Calculated properties

Calculations on the (0001) surface of Pt3In in P63/mmc (4.6 Å film) with r2SCAN+rVV10 yield a surface energy of 1.71 J m⁻².
Calculations on the trigonal CuAg$_5$(10$\bar{1}$0) surface in P$\bar{3}$m1, No. 164 (12.3 Å slab) with SevenNet-0 (machine-learned potential) yield a surface energy of 0.74 J m⁻².
Calculations on the rhombohedral GaMg$_2$(10$\bar{1}$0) surface in R32, No. 155 (6.2 Å slab) with HSE12 (remark: doubtful: it includes the strain energy of another functional's geometry) yield a surface energy of 0.72 J m⁻².
With SevenNet-l3i5+D3(BJ) (machine-learned potential), we obtain for the tetragonal plumbic oxide(110) surface in I4/m, No. 87 (15.9 Å slab) a surface energy of 0.52 J m⁻².